Simulation summary

When Al2CCo2La2 (C2/m) is calculated with r2SCAN, the magnetic moment is 0.00 μB per atom.

We ran r2SCAN on As2CuGd (P4/nmm) and found that its magnetic moment is 0.00 μB per atom.

We ran r²SCAN+rVV10 on Ba6Bi4O (P4/mnc) and found that its magnetic moment is 0.00 μB per atom.

When MgPu2Cl6 (C2/m) is calculated with r²SCAN+rVV10, the magnetic moment is 1.33 μB per atom.

We ran r2SCAN on PbMnIn4S8 (R3m) and found that its magnetic moment is 0.00 μB per atom.

We ran r2SCAN on Ba2BiO6Ru (Fm-3m) and found that its magnetic moment is 0.00 μB per atom.

We ran r²SCAN+U+rVV10 on Br4CoKRb (P21/m) and found that its magnetic moment is 0.00 μB per atom.

When GaSnTi4 (P-6m2) is calculated with r2SCAN, the magnetic moment is 0.14 μB per atom.

When Ti5MnRh6 (P2/m) is calculated with r2SCAN, the magnetic moment is 0.00 μB per atom.

When Fe2La7Zn (P4/mbm) is calculated with r2SCAN, the magnetic moment is 0.00 μB per atom.

We ran r2SCAN on O7Os2Yb2 (Imma) and found that its magnetic moment is 0.18 μB per atom.

We ran r2SCAN on Ba4Ir (I41/amd) and found that its magnetic moment is 0.06 μB per atom.

We ran r²SCAN+rVV10 on K4MnNp3S8 (R-3m) and found that its magnetic moment is 0.38 μB per atom.

We ran r2SCAN on P6Pa2Pu3Th (C2/m) and found that its magnetic moment is 1.31 μB per atom.

When Y6Al2Sn (Immm) is calculated with r2SCAN, the magnetic moment is 0.00 μB per atom.

When Ag5F5O (C2/m) is calculated with r2SCAN, the magnetic moment is 0.00 μB per atom.

We ran r²SCAN+rVV10 on AgBiCl6Cs (C2) and found that its magnetic moment is 0.00 μB per atom.

We ran r2SCAN on Cu3Se4W (P-43m) and found that its magnetic moment is 0.12 μB per atom.

When MnRhPdZn (F-43m) is calculated with r2SCAN, the magnetic moment is 0.00 μB per atom.

When HfI6Ti (C2/m) is calculated with r²SCAN+U+rVV10, the magnetic moment is 0.00 μB per atom.

When Co6FeTi (P4/mmm) is calculated with r2SCAN, the magnetic moment is 1.42 μB per atom.

When As4FeLa2Ni3 (P-4m2) is calculated with r2SCAN, the magnetic moment is 0.00 μB per atom.

We ran r²SCAN+rVV10 on NpPa2Rb2Se6 (C2/m) and found that its magnetic moment is 0.00 μB per atom.

We ran r2SCAN on F6PdRhTl (P312) and found that its magnetic moment is 0.00 μB per atom.

When Br14Mn3Rb6 (P3) is calculated with r²SCAN+U+rVV10, the magnetic moment is 0.57 μB per atom.

We ran r²SCAN+U on CoNa2O4Pb (I-4) and found that its magnetic moment is 0.38 μB per atom.

We ran r2SCAN on NpO12Pt3Rb2 (R-3m) and found that its magnetic moment is 0.17 μB per atom.

We ran r2SCAN on Ag2CdF8Hg (F222) and found that its magnetic moment is 0.17 μB per atom.

We ran r²SCAN+U on I6NaU (C2) and found that its magnetic moment is 0.00 μB per atom.

When VMo2Te4Se2 (P3m1) is calculated with r²SCAN+rVV10, the magnetic moment is 0.12 μB per atom.

When C13H9CoNO5 (Imma) is calculated with r²SCAN+rVV10, the magnetic moment is 0.00 μB per atom.

We ran r²SCAN+rVV10 on AgBr8Pu2Rb (P2/m) and found that its magnetic moment is 0.00 μB per atom.